Simulation summary

r2SCAN+rVV10 gives SnGe2Sb2Te6 (R3m) (at 6 GPa) a lowest Γ-point phonon frequency excluding acoustic modes (imaginary reported as negative) of 37.15 cm⁻¹.
HSE predicts that NaPd2 (Fd-3m) has a lowest Γ-point phonon frequency excluding acoustic modes (imaginary reported as negative) of 87.65 cm⁻¹.
HSEsol predicts that tetragonal Ti-Nb-Co compound Ti4NbCo (P4/mmm, no. 123) has a lowest Γ-point phonon frequency excluding acoustic modes (imaginary reported as negative) of 103.0 cm⁻¹.
MACE-MPA-0 (machine-learned potential) gives orthorhombic GePtO4 (Cmmm, no. 65) a lowest Γ-point phonon frequency excluding acoustic modes (imaginary reported as negative) of 74.61 cm⁻¹.
PET-MAD-S 1.6 (machine-learned potential) gives wurtzite Si0.5Ge0.5 (P6_3mc, no. 186) (at 1 GPa) a lowest Γ-point phonon frequency excluding acoustic modes (imaginary reported as negative) of 79.97 cm⁻¹.
r²SCAN predicts that LiLuSTe (P3m1) has a lowest Γ-point phonon frequency excluding acoustic modes (imaginary reported as negative) of 87.86 cm⁻¹.
BEEF-vdW gives beta-As2Te3 (+1.6% biaxial (0001) strain at constant perpendicular cell length) a lowest Γ-point phonon frequency excluding acoustic modes (imaginary reported as negative) of -57.78 cm⁻¹.
HSE predicts that Mg2Y2AgAu3 (I4mm) has a lowest Γ-point phonon frequency excluding acoustic modes (imaginary reported as negative) of 41.94 cm⁻¹.
r²SCAN predicts that beta-W (under biaxial strain of -2.4% in the (110) plane) has a lowest Γ-point phonon frequency excluding acoustic modes (imaginary reported as negative) of 102.9 cm⁻¹.
LDA predicts that monoclinic NaTaOCl4 (C2, no. 5) has a lowest Γ-point phonon frequency excluding acoustic modes (imaginary reported as negative) of 43.68 cm⁻¹.
GGA-PBEsol gives tetragonal ordered Mg0.2Zn0.8S (I-4m2, no. 119) a lowest Γ-point phonon frequency excluding acoustic modes (imaginary reported as negative) of 60.73 cm⁻¹, an ε∞ (isotropic average) of 5.649, a static refractive index n(0) averaged over directions of 2.377 and an optical birefringence (extraordinary minus ordinary) of -0.027.
GGA-PBEsol gives HfNi4 (I4/m) (on the lattice of TaNi4) a lowest Γ-point phonon frequency excluding acoustic modes (imaginary reported as negative) of 161.5 cm⁻¹.